DFT results

At the DFT (r2SCAN) level, the Sc_Rh defect in Rh (rhodium) (Fm-3m, cubic) shows a Bader charge on Sc of 1.57 e, a local magnetic moment on Sc of 0 μB and a closest Sc-Rh contact of 2.71 angstrom.